{"formula": "Pt2Ni", "case": "(0001) slab, about 13 Å thick ({111} on the underlying cubic axes), with Rh for the outermost Pt", "xc": "PBEsol", "⟨dNN⟩ [Å]": 2.536, "thickness d from the bottommost to the topmost atom [Å]": 10.44, "distance from a substituent to the closest unsubstituted atom of the slab [Å]": 2.504}
{"formula": "Mg5ZnO6", "sg": "P-4m2", "xc": "MACE-MPA-0+D3(BJ) (machine-learned potential)", "mean atomic volume [Å³/atom]": 14.6}
{"formula": "Ga4TeSe3", "sg": "P3m1", "case": "neutral Ga vacancy (site 1 of 4), 32-atom cell", "xc": "vdW-DF", "calculated widest band gap in the vicinity of the Fermi level [eV]": 0.248, "calculated highest occupied to lowest unoccupied eigenvalue gap [eV]": 0.000}
{"formula": "Cu2Al3", "sg": "P-3m1", "xc": "PBE", "density of states within about 0.2 eV of the Fermi energy [states/eV per atom]": 0.248}
{"formula": "FeNiB2", "sg": "Amm2", "case": "(010) slab, 5.7 Å film", "xc": "PBEsol", "work function [eV]": 4.80}
{"formula": "SnSi2Ge3", "sg": "I-4m2", "case": "neutral Sn-on-Ge antisite (next to 2 Si and 2 Sn), under +1% of biaxial strain in the (001) plane, 54-atom cell", "xc": "HSE06", "calculated widest band gap in the vicinity of the Fermi level [eV]": 0.796, "calculated highest occupied to lowest unoccupied eigenvalue gap [eV]": 0.796}
{"formula": "LaNbO4", "sg": "I41/a", "case": "(001) slab, 11.7 Å film", "xc": "PBE", "CBM depth below vacuum [eV]": 2.99}
{"formula": "PVO4", "sg": "I-4", "case": "(100) surface, 10.5 Å film", "xc": "WC", "ionisation energy [eV]": 6.55}